Within r2SCAN, Al3BP3As (Pmm2) (+1.5% biaxial strain in the (001) plane, other dimensions held) is found to have an energy difference ΔE with respect to the unstrained lattice of 5.474 meV per atom and an avg. in-plane stress (+ = tension) of 3.035 GPa. tetragonal ScLi$_{2}$Sb (P4/mmm) was studied in rev-vdW-DF2 (remark: doubtful: it includes the strain energy of another functional's geometry), where its formation energy per atom equals -0.6 eV per atom. Zr3HfZn4 (P4/mmm) was studied in HSE06, where its calculated band gap equals 0.0 eV. Within PET-OMAD-S (machine-learned potential), trigonal CsScGeBr$_{6}$ (P312) is found to have a cell volume per atom of 38 Å³ per atom. Within PBEsol, tetragonal Rb$_{2}$CdF$_{2}$I$_{2}$ (I4/mmm) (-1% isotropic strain within the (001) plane) is found to have an energy difference ΔE with respect to the unstrained lattice of 1.162 meV per atom and an avg. in-plane stress (+ = tension) of -0.679 GPa. monoclinic LaHTeSe (Pm) was studied in r2SCAN+D3(BJ), where its formation energy per atom equals -1.2 eV per atom. Within MS-B86bl, TiFeIrZn (F-43m) is found to have a formation energy per atom of -0.4 eV per atom. Within r2SCAN, tetragonal Cs$_{5}$AuSOSe (P4mm) is found to have an effective mass of electrons of 0.50 m₀. Within PBEsol, cubic Ra$_{2}$YMoO$_{6}$ (Fm-3m) is found to have an electronic DOS in a window of about ±0.2 eV centered on the Fermi energy of 0.349 states/eV per atom. cubic ordered Mg$_{0.75}$Cd$_{0.25}$Te (P-43m) was studied in optB88-vdW, where its wavenumber of the lowest-lying optical phonon at the Brillouin zone centre (negative if imaginary) equals 46.41 1/cm. rhombohedral CsNa$_{2}$BiBr$_{6}$ (R3) (+2.4% isotropic strain within the (0001) plane) was studied in PET-OMat-S (machine-learned potential), where its cell volume per atom equals 38 Å³ per atom. Within GLLB-SC, tetragonal Ga$_{2}$SiTe (I-42d) (ε_[001] = +2%, uniaxial) is found to have a calculated band gap of 1.4 eV. hexagonal SrPt$_{3}$Al$_{2}$ (P6/mmm) was studied in PBEsol+SOC, where its electronic DOS in a window of about ±0.2 eV centered on the Fermi energy equals 0.277 states/eV per atom. LaYSn2 (P4/mmm) was studied in LDA (VWN), where its calculated band gap equals 0.0 eV. Mg4GeSn (R-3m) was studied in mTASK, where its m$_{h}$* (harmonic average over directions) equals 0.229 m₀. Within optB88-vdW, tetragonal SrAlLaIn (P4mm) is found to have an electronic DOS in a window of about ±0.2 eV centered on the Fermi energy of 0.702 states/eV per atom. Zn2Si2P2SbAs (P1) was studied in PBEsol, where its polycrystalline longitudinal elastic wave velocity v$_{l}$ equals 5.606 km s⁻¹, its S-wave velocity of the polycrystalline material equals 3.218 km s⁻¹ and its θ$_{D}$^el equals 384.6 K. tetragonal MgYZn$_{2}$In (I-4m2) was studied in PET-OMat-S (machine-learned potential), where its cell volume per atom equals 21 Å³ per atom. tetragonal RbMgAgTe$_{2}$ (I-4m2) was studied in PET-OMat-S (machine-learned potential), where its wavenumber of the lowest-lying optical phonon at the Brillouin zone centre (negative if imaginary) equals 41.85 1/cm. hexagonal ScCo$_{3}$B$_{2}$ (P6/mmm) (ε_[11-20] = +1%, uniaxial) was studied in r2SCAN+rVV10, where its calculated band gap equals 0.0 eV. cubic TaCr$_{2}$Mn (F-43m) (+2.4% isotropic strain within the (111) plane) was studied in AM05, where its electronic DOS in a window of about ±0.2 eV centered on the Fermi energy equals 0.702 states/eV per atom, its mean carrier speed at the Fermi energy equals 2.286 10⁵ m/s, its energy difference ΔE with respect to the unstrained lattice equals 14.52 meV per atom and its avg. in-plane stress (+ = tension) equals 7.792 GPa. Within SCAN+rVV10, Ga2SnPbSe2 (R3m) (remark: doubtful: the cells may differ in a second way, such as a distortion that only some of them made, so their differences needn't come from the stated change) is found to have a cell volume per atom of 26 Å³ per atom. orthorhombic Nb$_{2}$Pd (Fmmm) (-1% isotropic strain within the (100) plane) was studied in rev-vdW-DF2, where its calculated band gap equals 0.0 eV. trigonal CdIr$_{2}$Sn$_{2}$ (P-3m1) (+2% isotropic strain within the (0001) plane) was studied in r2SCAN, where its wavenumber of the lowest-lying optical phonon at the Brillouin zone centre (negative if imaginary) equals 66.40 1/cm.